Computed values

[r²SCAN+D3(BJ)] trigonal ZrNb2ReS8 [No. 156]: unit-cell edge length a = 3.365 Å, length of lattice vector c = 24.13 Å, crystal density = 5.050 g cm⁻³, average nearest-neighbor distance = 2.472 Å, min. Zr–1NN distance = 2.517 Å, distance from zirconium to the furthest atom in its first coordination sphere = 2.537 Å
[r2SCAN meta-GGA] FrRb2TaTe4 [I-42m], I222 order: relative energy vs. I-42m ordering = -0.001 meV atom⁻¹
[TASK] monoclinic NiZn13 [No. 12]: density of electronic states g(E) within roughly 0.4 eV on either side of the Fermi level = 0.201 states/eV per atom
[HSE06 hybrid DFT] tetragonal Hf3Ga2 [No. 127], biaxially strained by +1% in the (001) plane: calculated band-gap energy = 0.0 eV
[evGW0@r²SCAN] orthorhombic C2H2N2O [No. 62], P = 4 GPa: calculated band-gap energy = 7.1 eV
[SevenNet-0 (machine-learned potential)] tetragonal CoAg2Cu [No. 123], in the unit cell of CoPt2Cu: VRH shear modulus G = 33.51 GPa, Hill Young's modulus EH = 92.80 GPa, second-order elastic constant C11 = 200.9 GPa, second-order elastic constant C12 = 90.21 GPa, second-order elastic constant C13 = 120.7 GPa, second-order elastic constant C33 = 147.3 GPa
[r²SCAN+SOC] cubic SnTe2 [No. 205], biaxially strained by +1.5% in the (111) plane (remark: doubtful): density of electronic states g(E) within roughly 0.4 eV on either side of the Fermi level = 0.469 states/eV per atom
[r2SCAN meta-GGA] cubic LaPd2 [No. 227], in the unit cell of YbPd2 (remark: doubtful: two programs disagree under PBEsol): average nearest-neighbor distance = 2.830 Å, average La-site bond length (16 nearest neighbors) = 3.173 Å